1. VSi2 (space group P6222), C40-type, [2-1-10] tensile loading, transverse and shear stresses relaxed: r2SCAN (remark: not checked against measurements; run without spin, though a magnetic state lies lower at the highest stress) engineering tensile strain at the peak stress 17.5 %
2. MgAl2O4 (space group Fd-3m), spinel lattice, stretched along [111], with transverse and shear stresses relaxed: RPBE (remark: not checked against measurements) engineering tensile strain at the peak stress 17.5 %